First-principles data

crystal  symmetry  case  theory  remark  result
BaLa2S4  I-42d  (100) surface  r2SCAN meta-GGA  -  surface energy 0.7 J/m2
CsScBr4  Pnma  -  HSE06 hybrid DFT  -  calculated least direct gap 5.37 eV; calculated band gap with spin-orbit coupling 5.27 eV; density 3.11 g/cm³; energy above competing phases 74 meV/atom
PbDyBi3Si3O13  P-3, trigonal  -  r2SCAN meta-GGA  -  bulk modulus 87 GPa
Ba2GaPaO6  Fm-3m, cubic  temperature: 300  Boltzmann equation in PET-MAD, on a structure that the potential relaxed and DFT didn't  -  share of the lattice thermal conductivity that is tunnelling between modes at 300 K by the Boltzmann equation in a learned potential 7.89 %; share of the heat-carrying phonons' scattering that is by four-phonon collisions at 300 K by the Boltzmann equation in a learned potential 12.4 %; free path beyond which half of the heat is carried at 300 K by the Boltzmann equation in a learned potential 6.6 nm; lattice thermal conductivity along a at 300 K by the Boltzmann equation in a learned potential 5.36 W/(m K); lattice thermal conductivity along b at 300 K by the Boltzmann equation in a learned potential 5.36 W/(m K); lattice thermal conductivity along c at 300 K by the Boltzmann equation in a learned potential 5.36 W/(m K)
Sc2O  P4_2/mnm, tetragonal  -  r2SCAN meta-GGA  -  net magnetic moment 0.0 μB/atom
Ti4MoN2  I4/mmm, tetragonal  spin-orbit: if heavy  linear response in r2SCAN  -  electron-phonon coupling λ 0.73
BaPtAl  P6_3/mmc, hexagonal  -  vdW-DF3-opt2  -  formation energy -0.8 eV/atom
MgZr3N4  Pm-3m, cubic  spin-orbit: if heavy  phonons alone in r2SCAN, at 300 K  -  phonon-limited resistivity at 300 K in r2SCAN, with any correction for spin-orbit coupling 16.82 μΩ cm; mean free path of electrons at 300 K in r2SCAN, with any correction for spin-orbit coupling 8.1 nm
Nd2BiO2  I4/mmm, tetragonal  -  r2SCAN, for the best-conducting or the mean polarisation  -  energy of the lowest plasmon for the best-conducting or the mean polarisation 2.16 eV
zinc-blende beryllium polonide  -  -  r2SCAN+rVV10  -  formation energy -0.1 eV/atom
InC3Te  R-3m  temperature: 300  Boltzmann equation in r2SCAN+rVV10  without scattering by electrons  mean lattice thermal conductivity at 300 K by the Boltzmann equation in r2SCAN 113.46 W/(m K); lattice thermal conductivity in its worst direction at 300 K by the Boltzmann equation in r2SCAN 0.75 W/(m K); ratio of the lattice thermal conductivity in r2SCAN with dispersion forces at 300 K in the best direction to that in the worst 227.8
Mg13GeO12  R-3m  -  r2SCAN, for the best-conducting or the mean polarisation  -  energy of the lowest plasmon for the best-conducting or the mean polarisation 1.68 eV